Formula; Space group; Case; Theory; Remark; Result
CHCHCCCHCHCCH on Rh(100); -; -; optB88-vdW//rev-vdW-DF2; the same calculation in rev-vdW-DF2 missed its lab check; reaction energy of formation from gaseous CH₄ and gaseous H₂ 7.14 eV
a-SiO₂/a-InGaZnO₄ stack; -; "added Cl atom (bonded to 1 Zn at 2.43 Å and 2 In at 2.72 to 2.75 Å; 2.5 Å into the amorphous InGaZnO4 from the interface) at an O vacancy with added Cl (charge +1; 2.5 Å into the amorphous InGaZnO4 from the interface) in a stack"; DFT-HSE06; "one small model of the interface; includes a wider rearrangement of the stack"; chlorine partial atomic charge (IAO scheme, ground state) -0.30 e
tetragonal NbAs; I4₁md, No. 109; suspended (112)-oriented film, 1.13 nm in thickness,, 10 atomic layers, unlike faces with the top one Nb-terminated, with 3.2 O atoms/nm² adsorbed in an ordered layer on the top face, 300 K, current along [11-1]; PBEsol + non-self-consistent spin-orbit coupling on rescaled r²SCAN geometries; "not checked against measurements; functionals differ widely on its moments"; "ballistic-limit G/W 2.59 G₀/nm; ballistic conductance per unit area 0.178 ×10¹⁵ S/m²; area-normalized ballistic conductance relative to bulk 6.23; fraction of bulk conductivity at the same constant scattering time 3.80"
α-cristobalite SiO₂(101) at a surface fluorine coverage of 4.9 nm⁻²; -; "C atom (bonded to 3 H and N; C-N 1.48 Å) of intact adsorbed Hf(NEtMe)4, coverage 0.61 per nm²"; PBEsol ΔSCF on r²SCAN+rVV10 geometries; not checked against measurements; core-level shift of C 1s, referenced to C bonded to 3 H and N in isolated Hf(NEtMe)4, mean of 4 such atoms 0.74 eV
B-doped silica glass with B/Si = 4/15 (simulated as Si₃₀B₈O₇₂); -; reaction Si-O + NH3 → Si-NH2 + H-O of one molecule with one Si-O bond, mean over 3 typical bonds; rev-vdW-DF2 on r²SCAN+rVV10 geometries; "barely checked against measurements; the glass is a bond-switching model; probably about 0.2 eV too low, to judge by coupled cluster on molecules; at some sites it includes the molecule's move from another atom, where it may react more easily"; E_act with respect to the molecule's most favorable state next to the bond 1.93 eV
ligand-exchange pathway from SiH₂I₂ + SiH(CH₃)₃ to SiH₃I + SiI(CH₃)₃ in the gas phase; -; -; PBE0-D3(BJ)//ωB97X-D3(BJ); not checked against measurements; ΔH_rxn at 298 K -22.7 kJ/mol
Cl-covered Ge(001)-2×1; -; "reaction SiH2Cl2(g) + Cl* → H* + SiHCl3(g) (exchange with a surface group; the two bonds swap partners) at a surface Sn atom next to Ge, 2.56 nm² cell"; transition-state theory on HSE06-D3(BJ)//r²SCAN+rVV10; not checked against measurements; "log10(rate/s⁻¹) per free site from the gas at 1 Torr, 300 °C -7.6; log10(rate/s⁻¹) per free site from the gas at 1 Torr, 400 °C -6.3; log10(rate/s⁻¹) per free site from the gas at 1 Torr, 500 °C -5.4; log₁₀ of the first-order rate constant for reaction from the adsorbed state, in s⁻¹, at 300 °C 1.2; log₁₀ of the first-order rate constant for reaction from the adsorbed state, in s⁻¹, at 400 °C 2.8; log₁₀ of the first-order rate constant for reaction from the adsorbed state, in s⁻¹, at 500 °C 3.9"
amorphous In-Ga-Zn-O (In:Ga:Zn = 3:2:1); -; O atom (bonded to 3 Ga at 1.86 to 1.87 Å), defect-free, quenched sample 5; LAK on r²SCAN geometries; "such values missed their lab check; a learned potential made the glass"; ¹⁷O quadrupolar coupling constant C_Q 5.27 MHz